First-principles data

- tetragonal Sr3Pb5O8 [No. 107]: r²SCAN median optical transition energy E_med 5.372 eV
- monoclinic CdZrSi2O7 [No. 5]: LAK median optical transition energy E_med 10.81 eV
- orthorhombic SO2 [No. 41], uniaxially strained by +0.8% along [100]: rev-vdW-DF2 median optical transition energy E_med 8.476 eV, strain energy -0.024 meV atom⁻¹, uniaxial stress (tension positive) 0.110 GPa
- monoclinic Mg3Al2P4 [No. 15], at a pressure of 6 GPa: optB86b-vdW median optical transition energy E_med 4.461 eV
- tetragonal Li2TlAsS4 [No. 121]: HSE06+BSE median optical transition energy E_med 5.478 eV
- orthorhombic SeO2 [No. 26], under biaxial strain of +1.5% in the (100) plane: TASK median optical transition energy E_med 8.245 eV
- tetragonal YNbO4: r²SCAN median optical transition energy E_med 8.596 eV
- Mg2Ge5ZnO8 [P4mm], at 2 GPa: rev-vdW-DF2 median optical transition energy E_med 5.042 eV
- high-pressure clinoenstatite (MgSiO3) [No. 15], under biaxial strain of +1% in the (100) plane: revTPSS median optical transition energy E_med 12.57 eV
- orthorhombic CaB2O4 [No. 66]: r²SCAN median optical transition energy E_med 14.13 eV
- Ca4Ga6O12S [I-43m]: r²SCAN median optical transition energy E_med 9.291 eV
- tetragonal AuAlSnSe4 [No. 82]: mBJ median optical transition energy E_med 4.857 eV
- monoclinic Au2HfSSe2 [No. 12]: GGA-PBEsol median optical transition energy E_med 3.067 eV
- Ba2AgLiTe2F2 [P-4m2]: G0W0+BSE median optical transition energy E_med 6.090 eV
- tetragonal SrCuSeF [No. 129], under biaxial strain of +0.75% in the (001) plane: HLE17 median optical transition energy E_med 6.354 eV
- trigonal RbNiO6I [No. 149]: TASK median optical transition energy E_med 4.154 eV
- rhombohedral ordered Hf0.75Ti0.25Se2 [No. 166], with the lattice vectors of Hf3ZrSe8: BEEF-vdW median optical transition energy E_med 2.219 eV
- Mg4SSe2Te [Ama2]: GW (G0W0 from HSE06) median optical transition energy E_med 7.731 eV
- IrBO3 [R-3c]: LAK median optical transition energy E_med 7.645 eV
- orthorhombic LaMoN3 [No. 40]: r²SCAN median optical transition energy E_med 5.116 eV
- scheelite-type CaWO4: Hartree-Fock median optical transition energy E_med 18.97 eV
- rhombohedral LuAlB2O6 [No. 148], under biaxial strain of +1.6% in the (0001) plane: GGA-PBEsol median optical transition energy E_med 11.04 eV, strain energy 5.846 meV atom⁻¹, mean biaxial stress (tension positive) 6.421 GPa
- orthorhombic CsMg3ZnPAs2 [No. 25], (010) plane strained biaxially by -1.5%, remaining dimensions unchanged: G0W0+BSE median optical transition energy E_med 4.396 eV
- chalcopyrite MgSiAs2 [I-42d], -4.5% biaxial strain in the (100) plane, other dimensions held: GGA-PBEsol median optical transition energy E_med 4.157 eV, strain energy 45.01 meV atom⁻¹, mean biaxial stress (tension positive) -7.416 GPa
- rhombohedral Nb2Os3Sn2 [No. 160]: r²SCAN median optical transition energy E_med 2.888 eV
- monoclinic Li4CdN2 [No. 12], under biaxial strain of -1.2% in the (0001) plane: MN15-L median optical transition energy E_med 3.802 eV
- RbAgC2 [P42/mmc]: HSE06+BSE median optical transition energy E_med 5.088 eV
- rhombohedral Y6WO12 [No. 148], at a pressure of 12 GPa: MN15-L median optical transition energy E_med 9.781 eV
- trigonal HfPtS3Te [No. 156], uniaxially strained by +1.5% along [0001]: MN15-L median optical transition energy E_med 3.277 eV
- AgSnTlS3 [Cmcm]: LDA median optical transition energy E_med 2.986 eV
- cubic LaGaO3: mBEEF median optical transition energy E_med 8.649 eV
- trigonal RbAgSiCl6 [No. 149], at a pressure of 1 GPa: r²SCAN median optical transition energy E_med 10.01 eV